First-principles data

formula & symmetry & system & method & dNN(Ru–N) at q = 0 [Å] & magnitude of the Ru displacement from its lattice site for defect charge 0 [Å] & dNN(Ru–N) at q = -1 [Å] & magnitude of the Ru displacement from its lattice site for defect charge -1 [Å] & dNN(Ru–N) at q = -2 [Å] & magnitude of the Ru displacement from its lattice site for defect charge -2 [Å] \\
\hline
Al₇BN₈ & Cm, monoclinic & Ru(Al), ordered alloy, Wyckoff position 4b, coordinated by 4 N at an average distance of 1.90 Å & DFT-HSE06 & 1.97 & 0.25 & 2.09 & 0.32 & 2.08 & 0.47 \\